Computed values

We ran r²SCAN+SOC on free carriers (electrons) in Ag₂HgGeO₄ in Fmm2 (remark: The undoped crystal's own electrons and holes change the coefficient by 10 μV/K or more up to 10¹⁹ per cm³ at 300 K, up to 10²⁰ at 600 K and up to 10²⁰ at 900 K, and the second set's often at heavier doping and lower temperature too. Those values hang on the overlap, and on giving electrons and holes the same relaxation time. r2SCAN can close a real gap. HSE06 gives these bands a gap of 0.81 eV) and found that its Seebeck coefficient at 900 K (doping 1e+18 per cm³) is -64 μV/K, its Seebeck coefficient at 900 K (doping 1e+19 per cm³) is -64 μV/K and its Seebeck coefficient at 900 K (doping 1e+20 per cm³) is -67 μV/K.
When free carriers (electrons) in Lu₂CCl₂ in R3̄m is calculated with HSE06+SOC, the Seebeck coefficient at 900 K (doping 1e+18 per cm³) is -699 μV/K, the Seebeck coefficient at 900 K (doping 1e+19 per cm³) is -501 μV/K, the Seebeck coefficient at 900 K (doping 1e+20 per cm³) is -303 μV/K and the Seebeck coefficient at 900 K (doping 1e+21 per cm³) is -110 μV/K.
We ran HSE06+SOC on free carriers (electrons) in Cd₂OS in Cmc2₁ and found that its Seebeck coefficient at 900 K (doping 1e+18 per cm³) is -400 μV/K, its Seebeck coefficient at 900 K (doping 1e+19 per cm³) is -213 μV/K and its Seebeck coefficient at 900 K (doping 1e+20 per cm³) is -76 μV/K.
When free carriers (electrons) in Sr₃Ca₃SnS₈ in R3̄m is calculated with r²SCAN+SOC, the Seebeck coefficient at 900 K (doping 1e+18 per cm³) is -519 μV/K, the Seebeck coefficient at 900 K (doping 1e+19 per cm³) is -323 μV/K and the Seebeck coefficient at 900 K (doping 1e+20 per cm³) is -146 μV/K.